Crystal	Symmetry	Theory	Mean ε2 of the transitions between bands from 800 to 2500 nm	Mean absorption of a small sphere in water from 700 to 1350 nm [μm² per μm³]	Mean absorption of a small sphere in water from 400 to 700 nm [μm² per μm³]
Ga2Bi5O12	#12	r2SCAN	1.8	2.32	8.4
PdScBC	#129	r2SCAN	23.8	8.0	11.9
MoTaN	#129	r2SCAN	17.0	3.27	12.4
CrAl7	Fm-3m	r2SCAN	68.4	2.56	7.9
SrBiMn2O6	I4mm	r²SCAN+rVV10	2.9	18.3	8.0
Au2Ti5C3	#166	r2SCAN	44.4	5.4	15.4
MgPd2Sn2	P-3m1	r2SCAN	18.7	5.7	14.4
Pd5Fe4	#139	r2SCAN	33.3	4.5	13.6